formula; case; functional; remark; I_IR per cell (in-plane, x + y) [km/mol]
(101)-oriented alpha-cristobalite SiO₂ with 4.9 Q3 Si-OH surface sites per nm²; "band of the Si-O stretch of OH bonded to Si (mixed with the motion of the slab's own bonds; the higher in wavenumber of 2 such; 3 modes per cell) at the reacting site before the step O-Hf(C5H5)2Cl* + H2O → O-Hf(C5H5)2(OH)* + HCl (earlier: HfCp2Cl2 binds at O-H and loses Cl as HCl), 1.6 nm² surface cell"; PBEsol; "not checked against measurements; rough, from few k-points"; 290